Within HSE06, VWTaRu (space group F-43m) (remark: doubtful) is found to have a mean Fermi velocity ⟨v<sub>F</sub>⟩ of 3.506 10⁵ m/s.

In the lab, unstrained V (Im-3m) shows a plasma energy of 4.92 eV (from infrared Drude fit, optical) and a plasma energy of 5.29 eV (from infrared Drude fit, optical). Within AM05, bcc V (uniaxial [111] strain of +0.75%) is found to have a mean Fermi velocity ⟨v<sub>F</sub>⟩ of 4.051 10⁵ m/s, an intraband plasma frequency ω<sub>p</sub> (isotropic average) of 8.414 eV, an ω<sub>p</sub> (basal plane) of 8.405 eV, an intraband plasma frequency ω<sub>p</sub> (E ∥ c) of 8.431 eV, a product of resistivity and electron mean free path, averaged over directions of 3.370 10⁻¹⁶ Ω m² and an in-plane ρ<sub>0</sub> × λ (⊥ c) of 3.383 10⁻¹⁶ Ω m².

NbRhAl<sub>2</sub> (space group P4/mmm) was studied in HSE06 (remark: doubtful), where its mean Fermi velocity ⟨v<sub>F</sub>⟩ equals 7.118 10⁵ m/s.

AlZn<sub>3</sub> (space group R-3m) (ε<sub>biax</sub> = -1.5% in the (0001) plane) was studied in LDA (remark: doubtful), where its mean Fermi velocity ⟨v<sub>F</sub>⟩ equals 13.74 10⁵ m/s.

AgIn (space group P4/nmm) was studied in HSE03+SOC (remark: doubtful), where its mean Fermi velocity ⟨v<sub>F</sub>⟩ equals 10.40 10⁵ m/s.

AgAl<sub>3</sub> (space group Pmmm) was studied in HSEsol (remark: doubtful), where its mean Fermi velocity ⟨v<sub>F</sub>⟩ equals 12.99 10⁵ m/s.

Within rSCAN, ZrTiCuIn (space group P4mm) (remark: doubtful) is found to have a mean Fermi velocity ⟨v<sub>F</sub>⟩ of 2.655 10⁵ m/s.

YRhC2 (space group Amm2) (+1% uniaxial strain along [010]) was studied in r2SCAN (remark: doubtful), where its mean Fermi velocity ⟨v<sub>F</sub>⟩ equals 3.727 10⁵ m/s.

Mg2CuSn (space group F-43m) was studied in LDA (remark: doubtful), where its mean Fermi velocity ⟨v<sub>F</sub>⟩ equals 9.853 10⁵ m/s.

Within r2SCAN, Sr<sub>2</sub>IrZn (space group R3m) (remark: doubtful) is found to have a mean Fermi velocity ⟨v<sub>F</sub>⟩ of 4.134 10⁵ m/s.

Within LDA, hcp Ba (space group P63/mmc) (started as hcp) (remark: doubtful) is found to have a mean Fermi velocity ⟨v<sub>F</sub>⟩ of 2.804 10⁵ m/s.

HfPd (space group P4/nmm) was studied in HSE06 (remark: doubtful), where its mean Fermi velocity ⟨v<sub>F</sub>⟩ equals 3.159 10⁵ m/s.